reaction AlH3(N(CH3)3)* → AlH2(N(CH3)3)* + H* on Al-terminated θ-CuAl2(001) by optB88-vdW//rev-vdW-DF2 (remark: the same calculation in rev-vdW-DF2 missed its lab check) => activation barrier relative to the adsorbed reactant 0.69 eV, transition-state energy referenced to the vapour-phase reactant -1.04 eV
amorphous-phase Pd₈₀Si₂₀, NM calculation by DFT (r2SCAN) (remark: not checked against measurements; a learned potential made the glass) => density (ρ) 10.20 g/cm^3, density of states at the Fermi level 0.42 states/(eV atom)
electron-impact dissociative attachment of MoH₂Cl₂ gas forming MoH₂Cl and Cl⁻ by B2GP-PLYP-D3(BJ)//ωB97X-D3(BJ) (remark: not checked against measurements) => reaction threshold energy from thermochemistry at 0 K 0.52 eV
Mo (space group No. 229), substitutional Rh on the Mo site at the 1/2⟨111⟩ screw dislocation, b = 1/2⟨111⟩, line direction ⟨111⟩, defect spacing of 8.1 Å along the line by DFT (PBEsol) => bulk value of the shortest Rh bond length 2.74 angstrom, net charge on the rhodium atom from Löwdin population analysis, in the bulk 0.17 e
low-density a-InGaZnO₄ model with ρ = 4.75 g·cm⁻³, O atom (of those within 4 Å) whose 1s level changes most at interstitial H (charge -1) by HSE06 on r²SCAN geometries (remark: such values missed their lab check; a learned potential made the glass; some sites aren't minima in HSE06; some sites include a lasting rearrangement of the glass; most sites probably have a lower form) => unsigned ¹⁷O QCC (C_Q), avg. of 32 sites 4.31 MHz, minimum absolute nuclear quadrupole coupling constant C_Q of oxygen-17 among 32 sites 1.91 MHz, ¹⁷O C_Q magnitude (max of 32 sites) 6.36 MHz, 1σ dispersion in the magnitude of C_Q (e²qQ/h) for ¹⁷O over 32 sites 1.21 MHz, average magnitude of C_Q = e²qQ/h for ¹⁷O over the 3 sites with a bonding environment of 2 Ga and 1 Zn 5.60 MHz, average magnitude of C_Q = e²qQ/h for ¹⁷O over the 3 sites with a bonding environment of 2 In and 1 Ga 5.22 MHz
gas-phase negative ion formation via e⁻ + CF₂Cl₂ → CFCl₂⁻ + F by r²SCAN-D4//ωB97X-D3(BJ) (remark: not checked against measurements) => reaction threshold energy from thermochemistry at 0 K 2.82 eV
interstitial H in amorphous In-Ga-Zn oxide (In:Ga:Zn = 3:2:1), mean over samples by DD-PBE0 + transition-state theory with r²SCAN prefactors (remark: a learned potential made the glass; the activation energy is too high, to judge by measurements) => log10 diffusion coefficient (cm²/s) of the defect with charge +1 at T = 100 °C -17.5, log10 diffusion coefficient (cm²/s) of the defect with charge +1 at T = 200 °C -14.1, log10 diffusion coefficient (cm²/s) of the defect with charge +1 at T = 300 °C -11.9, log10 diffusion coefficient (cm²/s) of the defect with charge +1 at T = 400 °C -10.3
w-Al₀.₆₇Sc₀.₃₃N(0001) capacitor (Pt(111) electrodes, shorted, V = 0), 8 cation planes thick, ordered alloy with zigzag chains of the rarer cation, fcc Pt strained to fit the film, abrupt single-domain model, with 1/3 N removed and 1/3 O added for each outermost cation at its top interface, polarized toward the top interface, at the interface that the polarization points toward by r²SCAN+rVV10 (remark: not checked against measurements) => density of atomic contacts across the interface between film-side Al and electrode-side Pt 14.5 per nm², shortest Al(film)–Pt(electrode) distance 2.42 angstrom, mean contact distance between the film's aluminum and the electrode's platinum atoms 2.66 angstrom, density of atomic contacts across the interface between film-side Sc and electrode-side Pt 10.9 per nm², shortest Sc(film)–Pt(electrode) distance 2.77 angstrom, mean contact distance between the film's scandium and the electrode's platinum atoms 2.84 angstrom
TiSi₂ (space group No. 70), (001) cleavage, structure type C54, axis convention c > a > b, cut across a 2.13 Å interlayer gap, each face ending in both Ti and Si atoms by DFT (r2SCAN) => cohesive stress at a rigid separation of 1.05 Å 19.7 GPa, cohesive stress at a rigid separation of 1.4 Å 10.5 GPa, cohesive stress at a rigid separation of 1.9 Å 4.22 GPa, cohesive stress at a rigid separation of 2.6 Å 1.56 GPa, cohesive stress at a rigid separation of 3.6 Å 0.45 GPa
free-standing (01-11) film of 6 cation layers cut from hexagonal (P-3m1) La2O3, indices based on a 3.9 × 3.9 × 6.1 Å unit cell, 2×1 supercell, coverage of 1 NH₃ per 55 Å² on each side by r²SCAN+rVV10 (remark: not checked against measurements) => layer-averaged cation Bader charge (cation layer 1 from the surface, mean of top and bottom) 2.10 e, layer-averaged cation Bader charge (cation layer 2 from the surface, mean of top and bottom) 2.08 e, layer-averaged cation Bader charge (cation layer 3 from the surface, mean of top and bottom) 2.08 e
beta-Si₃N₄, point defect Ag_Si by hybrid DFT (HSE06) => ZPL energy for hole capture by the -3 charge state 3.19 eV, relaxation energy for hole capture in charge state -3 0.74 eV, ⟨ħω⟩ (h⁺ capture, initial q = -3) 85 meV, lower-bound Huang-Rhys factor for capture of a hole by the defect with charge -3 8.8, classical barrier for nonradiative hole capture in charge state -3 2.01 eV, Eem (radiative h⁺ capture, initial charge -3) 2.44 eV
amorphous In-Ga-Zn oxide (In:Ga:Zn = 5:1:6), Zn atom (bonded to 4 O; 3.16 Å from the defect) at an O vacancy holding one H (charge -1; as H on metal; the missing O was bonded to 1 In, 1 Ga and 1 Zn; nearest metals Ga at 1.6 Å, In at 2.2 Å, Zn at 2.9 Å, In at 3.3 Å and In at 3.5 Å) by DFT (r2SCAN) (remark: not checked against measurements; a learned potential made the glass; it may ionize in a larger cell; metals trap two of the electrons, and in HSE06 such forms are almost never as stable as charge +1; without the cell's charged background, about 0.2 eV higher per unit of positive charge; with the core hole its sign may differ) => initial-state contribution to the Zn 1s binding energy shift from the average over Zn atoms in the defect-free film -0.21 eV, defect-induced initial-state shift in the Zn 1s binding energy of the same atom -0.40 eV
4H-SiC(0001) slab with every top-layer silicon atom terminated by one OH group, reaction OH* + BuSH → SBu* + H2O (BuSH = butanethiol), 0.98 nm² supercell, gas pressure 10 Pa by transition-state theory on ωB97M-V//r²SCAN+rVV10 (remark: r2SCAN+rVV10 missed its lab check on sticking probabilities; a higher saddle may lie on the way; on the hexagonally stacked one of this polytype's two terraces) => log₁₀ of the net reaction rate per surface site (s⁻¹) at 150 °C, side reactions ignored -38.4, log₁₀ of the net reaction rate per surface site (s⁻¹) at 250 °C, side reactions ignored -31.5, log₁₀ of the net reaction rate per surface site (s⁻¹) at 350 °C, side reactions ignored -26.9, log₁₀ of the net reaction rate per surface site (s⁻¹) at 450 °C, side reactions ignored -23.5
surface reaction CNH_ads → NH_ads + C_ads at the Si-terminated (111) surface of CoSi₂ by harmonic transition-state theory on optB88-vdW//rev-vdW-DF2 (remark: the same calculation in rev-vdW-DF2 missed its lab check on barriers; the surface itself rearranges) => log10 of the rate constant of the forward reaction in s⁻¹ at 200 °C -5.3, log10 of the rate constant of the forward reaction in s⁻¹ at 300 °C -2.5, log10 of the rate constant of the forward reaction in s⁻¹ at 400 °C -0.5, base-10 logarithm of the per-site reverse rate constant in s⁻¹ at 300 °C and unit coverages 7.7
Cl/Ge(100), coverage 3.1 Cl nm⁻², adsorbed on the clean p(2×2) buckled-dimer reconstruction, removal of one surface atom as GeCl2(g), periodic surface cell, 1.28 nm² in area by HSE06//r²SCAN+rVV10 (remark: not checked against measurements; an upper bound) => energy required for removal at the least strongly held site found, any ligands being taken from the surface 3.24 eV
alpha-Al₂O₃, point defect Cl_O, charge state +1, free-carrier scattering neglected, directionally averaged by r²SCAN + T-matrix and Boltzmann transport (remark: this method missed its lab check on dopants that give free carriers; the defect's scattering is probably a little low) => threshold defect concentration (10% decrease in lattice thermal conductivity κ_lat, 300 K) 6.4e+19 cm^-3
a Si dangling bond (backed by three N) near the interface of SiO2 on Si3N4, 6.8 Å into the amorphous Si3N4 from interface 1 by DFT (r2SCAN) (remark: one site in one model; a nearby site is lower; a lower state of another sort isn't counted; the same calculation in HSE06 missed its lab check) => effective correlation energy U (negative for negative-U behavior), charge state 0 -0.22 eV
amorphous In-Ga-Zn oxide (In:Ga:Zn = 1:4:1), Ga atom (neighbours O at 1.81, 1.85, 1.86 and 1.92 Å; nearest metal Ga at 2.90 Å; 4.75 Å from the defect) at an O vacancy (charge +1; the missing O was bonded to 1 In, 2 Ga and 1 Zn; nearest metals In at 2.1 Å, Ga at 2.4 Å, Zn at 2.6 Å, Ga at 2.8 Å and Zn at 3.2 Å) by LAK on r²SCAN geometries (remark: a learned potential made the glass; this form is never the stable one in HSE06) => s-channel spin population in the atom's projector augmented-wave sphere 0.005 electrons, α minus β p-electron population in the atom's PAW sphere 0.004 electrons, d-projected spin population within the atomic PAW sphere 0.000 electrons
gaseous GaFBr, name: bromofluorogallium by r²SCAN-D4//ωB97X-D3(BJ) (remark: not checked against measurements) => vertical ionization energy 9.63 eV, IE_ad 8.56 eV, vertical electron affinity (VEA) 2.34 eV, electron affinity E(optimized neutral) − E(optimized anion) 2.91 eV, vertical detachment energy of the anion 3.39 eV
the reaction CHCCHC* → 2 CHC* on Ir(211) by harmonic transition-state theory on rev-vdW-DF2 (remark: this method missed its lab check on barriers) => log10 of the rate constant of the forward reaction in s⁻¹ at 200 °C -1.0, log10 of the rate constant of the forward reaction in s⁻¹ at 300 °C 1.6, log10 of the rate constant of the forward reaction in s⁻¹ at 400 °C 3.4, base-10 logarithm of the per-site reverse rate constant in s⁻¹ at 300 °C and unit coverages -7.8
m-HfO₂, point defect Au_Hf, total spin moment of 1 μB in the -2 charge state and 0 μB in the -3 charge state by hybrid DFT (HSE06) (remark: it has rearranged away from the named sites) => mass-weighted atomic displacement between the relaxed -2 and -3 charge states 13.56 amu^½ Å, largest atomic displacement between the -2 and -3 charge states 0.90 angstrom
Ta (space group No. 229), uniaxial tension along [100] superimposed on a constant hydrostatic pressure of 4 GPa, other stress components relaxed, stress and strain relative to the hydrostatic state by DFT (r2SCAN) => enthalpy per atom at 15% tensile strain relative to zero strain 138.5 meV atom⁻¹, enthalpy per atom at 16.5% tensile strain relative to zero strain 159.9 meV atom⁻¹, enthalpy per atom at 17.5% tensile strain relative to zero strain 174.9 meV atom⁻¹, enthalpy per atom at 18.1% tensile strain relative to zero strain 183.6 meV atom⁻¹, enthalpy per atom at 18.8% tensile strain relative to zero strain 192.2 meV atom⁻¹, enthalpy per atom at 20% tensile strain relative to zero strain 208.4 meV atom⁻¹
pair of neutral F and Ga atoms in vacuum, lowest-lying state found, classical elastic scattering, repulsive part of the interaction, vs. relative kinetic energy by scalar-relativistic MP2 (remark: not checked against measurements) => momentum-transport cross section for collisions at 100 eV 2.49 Å², momentum-transport cross section for collisions at 300 eV 1.46 Å², momentum-transport cross section for collisions at 1000 eV 0.688 Å², momentum-transport cross section for collisions at 3000 eV 0.314 Å²
the gas-phase dissociative ionization e⁻ + RuCl2(CO)4 → RuCl(CO)4 + Cl⁺ + 2 e⁻ by r²SCAN-D4//ωB97X-D3(BJ) (remark: not checked against measurements) => reaction threshold energy from thermochemistry at 0 K 16.09 eV